Simulation summary

Ti2 Tl1 in I4/mmm by HISS → lowest zone-centre optic mode frequency (negative when imaginary) 156.9 1/cm
Mo2 Nb1 Ru1 in P4/mmm by DFT-LDA → average DOS within approximately ±0.2 eV of the Fermi level 1.047 states/eV per atom, avg. Fermi velocity vF 3.897 10⁵ m/s